Calculated properties

Crystal; Symmetry; Case; Method; Remark; Result
ZrSnTe₄; Cmc2₁; electron carriers; HSE06 + SOC; -; "Seebeck coefficient at 600 K (doping 1e+18 per cm³) -455 μV/K; Seebeck coefficient at 600 K (doping 1e+19 per cm³) -378 μV/K; Seebeck coefficient at 600 K (doping 1e+20 per cm³) -196 μV/K; Seebeck coefficient at 600 K (doping 1e+21 per cm³) -58 μV/K"
langasite-type La₃Ga₅SnO₁₄; -; electron carriers; r2SCAN + SOC; -; "Seebeck coefficient at 600 K (doping 1e+18 per cm³) -473 μV/K; Seebeck coefficient at 600 K (doping 1e+19 per cm³) -278 μV/K; Seebeck coefficient at 600 K (doping 1e+20 per cm³) -110 μV/K"
monoclinic Cu₂GeS₃; -; electron carriers; r2SCAN + SOC; The undoped crystal's own electrons and holes change the coefficient by 10 μV/K or more up to 10¹⁸ per cm³ at 600 K and up to 10¹⁹ at 900 K, and the second set's often at heavier doping and lower temperature too. Those values hang on the gap, and on giving electrons and holes the same relaxation time. r2SCAN usually makes a gap too narrow. HSE06 gives these bands a gap of 1.20 eV; "Seebeck coefficient at 600 K (doping 1e+18 per cm³) -308 μV/K; Seebeck coefficient at 600 K (doping 1e+19 per cm³) -210 μV/K; Seebeck coefficient at 600 K (doping 1e+20 per cm³) -141 μV/K; Seebeck coefficient at 600 K (doping 1e+21 per cm³) -75 μV/K"
LiHoO₂; P2₁/c; holes; HSE06; -; "Seebeck coefficient at 600 K (doping 1e+18 per cm³) 811 μV/K; Seebeck coefficient at 600 K (doping 1e+19 per cm³) 612 μV/K; Seebeck coefficient at 600 K (doping 1e+20 per cm³) 414 μV/K; Seebeck coefficient at 600 K (doping 1e+21 per cm³) 216 μV/K"